crystal & symmetry & case & theory & result \\
\hline
Ga7As6N & I-4m2, tetragonal & - & GGA-PBEsol & lowest zone-centre optic mode frequency (negative when imaginary) 46.32 cm⁻¹; mean κ_lat (T = 300 K) 7.828 W/(m·K); phonon thermal conductivity κ_ph in the plane normal to c at 300 K 8.805 W/(m·K); isotopically pure lattice thermal conductivity κ_pure at 300 K, averaged over x, y and z 7.886 W/(m·K) \\
wurtz-stannite CdCu2SiSe4 & - & strained +6.75% in shear between [100] and [001] & GGA-PBEsol & lowest zone-centre optic mode frequency (negative when imaginary) 38.10 cm⁻¹ \\
Sr2ZrTiO6 & C2/m & +1.6% biaxial strain in the (001) plane & r2SCAN+D3(BJ)-ATM & lowest zone-centre optic mode frequency (negative when imaginary) 31.28 cm⁻¹; mean clamped-ion dielectric constant 4.846; mean long-wavelength refractive index 2.201 \\
YSi2 (yttrium disilicide) & I4/mmm, tetragonal & - & PET-OMAD-S (machine-learned potential) & lowest zone-centre optic mode frequency (negative when imaginary) 192.0 cm⁻¹ \\